| crystal | symmetry | theory | density of states within about 0.4 eV of the Fermi level [states/eV per atom] |
|---|---|---|---|
| OsAl$_2$B$_2$ | P4/mbm, no. 127 | HSE06 hybrid DFT | 0.154 |